DFT results

With DFT (LDA), we obtain for TiO2 (rutile phase, 8-f.u. supercell, 1 Ti replaced with Sn) ((110) film clamped to the lattice of RuO2, space group C2/m, the ideal rutile cell's axes a ≤ b) (remark: the same calculation in r2SCAN+rVV10 missed its lab check; functionals disagree on whether it's polar; r2SCAN+rVV10 missed a lab check of how strain shifts anatase's soft mode; undoped rutile TiO2 comes out much too soft) a soft-mode frequency along a of 39 cm-1, a soft-mode frequency along b of 39 cm-1, a soft-mode frequency along c of 39 cm-1, a soft-mode share of the ionic permittivity along a of 0.34, a soft-mode share of the ionic permittivity along b of 0.34 and a soft-mode share of the ionic permittivity along c of 0.15.
With r2SCAN+rVV10, we obtain for TiO2 anatase ((001) film at -1% biaxial strain, space group I41/amd, the ideal anatase cell's axes a ≤ b) (remark: this method missed its lab check; r2SCAN+rVV10 missed a lab check of how strain shifts anatase's soft mode) a soft-mode frequency along a of 257 cm-1, a soft-mode frequency along b of 257 cm-1, a soft-mode frequency along c of 335 cm-1, a soft-mode share of the ionic permittivity along a of 0.73, a soft-mode share of the ionic permittivity along b of 0.73 and a soft-mode share of the ionic permittivity along c of 1.
Calculations on perovskite SrTiO3 with 1 Sr for Ti and 1 O vacancy in 8 formula units (lowest arrangement found, stress-free, space group P1, pseudocubic axes a ≤ b ≤ c) with DFT (LDA) (remark: the same calculation in r2SCAN+rVV10 missed its lab check; the cell is polar, so this may be a frozen ferroelectric's response; omits the quantum motion that keeps real SrTiO3 non-polar) yield a soft-mode frequency along a of 250 cm-1, a soft-mode frequency along b of 122 cm-1, a soft-mode frequency along c of 177 cm-1, a soft-mode share of the ionic permittivity along a of 0.10, a soft-mode share of the ionic permittivity along b of 0.16 and a soft-mode share of the ionic permittivity along c of 0.14.
With DFT-PBEsol, we obtain for TiO2 in the rutile structure with In on 2 of the Ti sites and Cl on 2 of the O sites in 8 formula units (lowest arrangement found, stress-free, space group Imma, the ideal rutile cell's axes a ≤ b) (remark: the same calculation in r2SCAN+rVV10 missed its lab check; undoped rutile TiO2 comes out much too soft) a soft-mode frequency along a of 55 cm-1, a soft-mode frequency along b of 55 cm-1, a soft-mode frequency along c of 201 cm-1, a soft-mode share of the ionic permittivity along a of 0.78, a soft-mode share of the ionic permittivity along b of 0.78 and a soft-mode share of the ionic permittivity along c of 0.19.
Calculations on perovskite-phase BaTiO3 with Ca occupying 2 of the Ba sites in 8 formula units (one quasi-random cell, stress-free, space group P4mm, pseudocubic axes a ≤ b ≤ c) with DFT-PBEsol (remark: the same calculation in r2SCAN+rVV10 missed its lab check; the perovskite cell's tilts and polarity may come from its cation order; the cell is polar, so this may be a frozen ferroelectric's response) yield a soft-mode frequency along a of 72 cm-1, a soft-mode frequency along b of 72 cm-1, a soft-mode frequency along c of 164 cm-1, a soft-mode share of the ionic permittivity along a of 0.98, a soft-mode share of the ionic permittivity along b of 0.98 and a soft-mode share of the ionic permittivity along c of 0.42.
With r2SCAN+rVV10, we obtain for perovskite SrTiO3 with 2 N substituting for O and 1 O vacancy per 8 formula units (lowest arrangement found, stress-free, space group Pm, pseudocubic axes a ≤ b ≤ c) (remark: this method missed its lab check; functionals disagree on whether it's polar; the cell is polar, so this may be a frozen ferroelectric's response; omits the quantum motion that keeps real SrTiO3 non-polar) a soft-mode frequency along a of 100 cm-1, a soft-mode frequency along b of 74 cm-1, a soft-mode frequency along c of 105 cm-1, a soft-mode share of the ionic permittivity along a of 0.47, a soft-mode share of the ionic permittivity along b of 0.82 and a soft-mode share of the ionic permittivity along c of 0.34.
With DFT-PBEsol, we obtain for rutile TiO2 with 2 Nd_Ti and 1 V_O per 8-f.u. cell (lowest arrangement found, stress-free, space group P1, the ideal rutile cell's axes a ≤ b) (remark: the same calculation in r2SCAN+rVV10 missed its lab check; the rutile cell is partly reconstructed; undoped rutile TiO2 comes out much too soft) a soft-mode frequency along a of 237 cm-1, a soft-mode frequency along b of 186 cm-1, a soft-mode frequency along c of 125 cm-1, a soft-mode share of the ionic permittivity along a of 0.18, a soft-mode share of the ionic permittivity along b of 0.11 and a soft-mode share of the ionic permittivity along c of 0.14.
Calculations on a rock-salt MgO supercell with 1 of its 16 Mg atoms replaced by Be ((111) film clamped to the lattice of TiN, space group Cm, pseudocubic axes a ≤ b ≤ c) with DFT (LDA) (remark: the same calculation in r2SCAN+rVV10 missed its lab check; r2SCAN+rVV10 missed a lab check of how strain shifts anatase's soft mode) yield a soft-mode frequency along a of 384 cm-1, a soft-mode frequency along b of 384 cm-1, a soft-mode frequency along c of 384 cm-1, a soft-mode share of the ionic permittivity along a of 0.13, a soft-mode share of the ionic permittivity along b of 0.13 and a soft-mode share of the ionic permittivity along c of 0.13.
With DFT-PBEsol, we obtain for Ruddlesden-Popper Sr3Ti2O7 with 4 Sr replaced by Ca per 2 formula units (lowest arrangement found, stress-free, space group Cmc21, the ideal Ruddlesden-Popper cell's axes a ≤ b) (remark: the same calculation in r2SCAN+rVV10 missed its lab check; the cell is polar, so this may be a frozen ferroelectric's response) a soft-mode frequency along a of 119 cm-1, a soft-mode frequency along b of 119 cm-1, a soft-mode frequency along c of 198 cm-1, a soft-mode share of the ionic permittivity along a of 0.25, a soft-mode share of the ionic permittivity along b of 0.25 and a soft-mode share of the ionic permittivity along c of 0.30.
Calculations on perovskite-structured LaScO3 ((110) film at +2% biaxial strain, space group Pnma, pseudocubic axes a ≤ b) with r2SCAN+rVV10 (remark: this method missed its lab check; r2SCAN+rVV10 missed a lab check of how strain shifts anatase's soft mode) yield a soft-mode frequency along a of 156 cm-1, a soft-mode frequency along b of 156 cm-1, a soft-mode frequency along c of 137 cm-1, a soft-mode share of the ionic permittivity along a of 0.31, a soft-mode share of the ionic permittivity along b of 0.31 and a soft-mode share of the ionic permittivity along c of 0.59.
Calculations on perovskite-structured BaZrO3 ((001) film at -1% biaxial strain, space group I4/mcm, pseudocubic axes a ≤ b) with DFT-PBEsol (remark: the same calculation in r2SCAN+rVV10 missed its lab check; r2SCAN+rVV10 missed a lab check of how strain shifts anatase's soft mode) yield a soft-mode frequency along a of 116 cm-1, a soft-mode frequency along b of 116 cm-1, a soft-mode frequency along c of 123 cm-1, a soft-mode share of the ionic permittivity along a of 0.46, a soft-mode share of the ionic permittivity along b of 0.46 and a soft-mode share of the ionic permittivity along c of 0.50.
With DFT-PBEsol, we obtain for perovskite-structured SrZrO3 ((001) film at +1% biaxial strain, space group Pnma, pseudocubic axes a ≤ b) (remark: the same calculation in r2SCAN+rVV10 missed its lab check; r2SCAN+rVV10 missed a lab check of how strain shifts anatase's soft mode) a soft-mode frequency along a of 131 cm-1, a soft-mode frequency along b of 131 cm-1, a soft-mode frequency along c of 109 cm-1, a soft-mode share of the ionic permittivity along a of 0.23, a soft-mode share of the ionic permittivity along b of 0.23 and a soft-mode share of the ionic permittivity along c of 0.26.
With DFT (LDA), we obtain for RP Sr4Ti3O10 ((001) film at +1% biaxial strain, space group Cmce, the ideal Ruddlesden-Popper cell's axes a ≤ b) (remark: the same calculation in r2SCAN+rVV10 missed its lab check; functionals disagree on whether it's polar; one mode may be slightly unstable; r2SCAN+rVV10 missed a lab check of how strain shifts anatase's soft mode) a soft-mode frequency along a of -25 cm-1, a soft-mode frequency along b of -25 cm-1, a soft-mode frequency along c of 181 cm-1, a soft-mode share of the ionic permittivity along a of 0.77, a soft-mode share of the ionic permittivity along b of 0.77 and a soft-mode share of the ionic permittivity along c of 0.31.
Calculations on a rutile-type TiO2–GeO2 superlattice with (100) interfaces (7 and 1 cation planes in turn, stress-free, space group P2/m, the ideal rutile cell's axes) with DFT (LDA) (remark: the same calculation in r2SCAN+rVV10 missed its lab check; undoped rutile TiO2 comes out much too soft) yield a soft-mode frequency along a of 193 cm-1, a soft-mode frequency along b of 164 cm-1, a soft-mode frequency along c of 118 cm-1, a soft-mode share of the ionic permittivity along a of 0.49, a soft-mode share of the ionic permittivity along b of 0.83 and a soft-mode share of the ionic permittivity along c of 0.39.
With DFT-PBEsol, we obtain for Y/P co-substituted anatase TiO2 with 1 Y and 1 P on the Ti sublattice per 8 f.u. (lowest arrangement found, stress-free, space group Cm, the ideal anatase cell's axes a ≤ b) (remark: the same calculation in r2SCAN+rVV10 missed its lab check; the anatase cell is partly reconstructed) a soft-mode frequency along a of 63 cm-1, a soft-mode frequency along b of 65 cm-1, a soft-mode frequency along c of 178 cm-1, a soft-mode share of the ionic permittivity along a of 0.11, a soft-mode share of the ionic permittivity along b of 0.14 and a soft-mode share of the ionic permittivity along c of 0.19.
With r2SCAN+rVV10, we obtain for rutile TiO2 with 1 Nd for Ti and 1 F for O in 8 formula units (lowest arrangement found, stress-free, space group P1, the ideal rutile cell's axes a ≤ b) (remark: this method missed its lab check; the rutile cell is partly reconstructed; the cell is polar, so this may be a frozen ferroelectric's response; undoped rutile TiO2 comes out much too soft) a soft-mode frequency along a of 222 cm-1, a soft-mode frequency along b of 222 cm-1, a soft-mode frequency along c of 113 cm-1, a soft-mode share of the ionic permittivity along a of 0.34, a soft-mode share of the ionic permittivity along b of 0.36 and a soft-mode share of the ionic permittivity along c of 0.18.
Calculations on RP-phase Sr4Ti3O10 co-doped with 2 La at the Sr site and 2 Al at the Ti site per 2 f.u. (lowest arrangement found, stress-free, space group P1, the ideal Ruddlesden-Popper cell's axes a ≤ b) with DFT (LDA) (remark: the same calculation in r2SCAN+rVV10 missed its lab check; functionals disagree on whether it's polar; the cell is polar, so this may be a frozen ferroelectric's response; its symmetry isn't settled) yield a soft-mode frequency along a of 142 cm-1, a soft-mode frequency along b of 151 cm-1, a soft-mode frequency along c of 190 cm-1, a soft-mode share of the ionic permittivity along a of 0.22, a soft-mode share of the ionic permittivity along b of 0.44 and a soft-mode share of the ionic permittivity along c of 0.29.
Calculations on TiO2 (rutile phase, 8-f.u. supercell, 4 Ti replaced with Si) (one quasi-random cell, stress-free, space group Cm, the ideal rutile cell's axes a ≤ b) with r2SCAN+rVV10 (remark: this method missed its lab check; the cell is polar, so this may be a frozen ferroelectric's response; undoped rutile TiO2 comes out much too soft) yield a soft-mode frequency along a of 204 cm-1, a soft-mode frequency along b of 204 cm-1, a soft-mode frequency along c of 289 cm-1, a soft-mode share of the ionic permittivity along a of 0.21, a soft-mode share of the ionic permittivity along b of 0.21 and a soft-mode share of the ionic permittivity along c of 0.22.
With r2SCAN+rVV10, we obtain for perovskite CaTiO3 ((110) film at 0% biaxial strain, space group P-1, pseudocubic axes a ≤ b) (remark: this method missed its lab check; r2SCAN+rVV10 missed a lab check of how strain shifts anatase's soft mode) a soft-mode frequency along a of 76 cm-1, a soft-mode frequency along b of 60 cm-1, a soft-mode frequency along c of 60 cm-1, a soft-mode share of the ionic permittivity along a of 0.42, a soft-mode share of the ionic permittivity along b of 0.78 and a soft-mode share of the ionic permittivity along c of 0.39.
With DFT-PBEsol, we obtain for perovskite-structured SrTiO3 ((111) film at -2% biaxial strain, space group P-1, pseudocubic axes a ≤ b ≤ c) (remark: the same calculation in r2SCAN+rVV10 missed its lab check; r2SCAN+rVV10 missed a lab check of how strain shifts anatase's soft mode; omits the quantum motion that keeps real SrTiO3 non-polar) a soft-mode frequency along a of 52 cm-1, a soft-mode frequency along b of 52 cm-1, a soft-mode frequency along c of 52 cm-1, a soft-mode share of the ionic permittivity along a of 0.77, a soft-mode share of the ionic permittivity along b of 0.67 and a soft-mode share of the ionic permittivity along c of 0.17.
With DFT (LDA), we obtain for rutile TiO2 with 2 Y_Ti and 1 V_O per 8-f.u. cell (lowest arrangement found, (110) film at 0% biaxial strain, space group Imm2, the ideal rutile cell's axes a ≤ b) (remark: the same calculation in r2SCAN+rVV10 missed its lab check; for one orientation of the dopants; r2SCAN+rVV10 missed a lab check of how strain shifts anatase's soft mode; undoped rutile TiO2 comes out much too soft) a soft-mode frequency along a of 251 cm-1, a soft-mode frequency along b of 251 cm-1, a soft-mode frequency along c of 131 cm-1, a soft-mode share of the ionic permittivity along a of 0.30, a soft-mode share of the ionic permittivity along b of 0.30 and a soft-mode share of the ionic permittivity along c of 0.21.
With DFT-PBEsol, we obtain for perovskite-structured SrGeO3 (stress-free, space group I4/mcm, pseudocubic axes a ≤ b ≤ c) (remark: the same calculation in r2SCAN+rVV10 missed its lab check; its symmetry isn't settled) a soft-mode frequency along a of 173 cm-1, a soft-mode frequency along b of 173 cm-1 and a soft-mode frequency along c of 250 cm-1.
With DFT (LDA), we obtain for rutile TiO2 with 2 Al_Ti and 1 V_O per 8-f.u. cell (lowest arrangement found, (101) film clamped to the lattice of MoO2, space group P1, the ideal rutile cell's axes) (remark: the same calculation in r2SCAN+rVV10 missed its lab check; the cell is polar, so this may be a frozen ferroelectric's response; r2SCAN+rVV10 missed a lab check of how strain shifts anatase's soft mode; undoped rutile TiO2 comes out much too soft) a soft-mode frequency along a of 220 cm-1, a soft-mode frequency along b of 106 cm-1, a soft-mode frequency along c of 117 cm-1, a soft-mode share of the ionic permittivity along a of 0.28, a soft-mode share of the ionic permittivity along b of 0.11 and a soft-mode share of the ionic permittivity along c of 0.51.
With DFT-PBEsol, we obtain for rutile TiO2 with 2 Bi for Ti and 1 O vacancy in 16 formula units (lowest arrangement found, stress-free, space group Cm, the ideal rutile cell's axes a ≤ b) (remark: the same calculation in r2SCAN+rVV10 missed its lab check; the rutile cell can't hold a distortion that may lower it; the cell is polar, so this may be a frozen ferroelectric's response; undoped rutile TiO2 comes out much too soft) a soft-mode frequency along a of 38 cm-1, a soft-mode frequency along b of 38 cm-1, a soft-mode frequency along c of 53 cm-1, a soft-mode share of the ionic permittivity along a of 0.15, a soft-mode share of the ionic permittivity along b of 0.15 and a soft-mode share of the ionic permittivity along c of 0.35.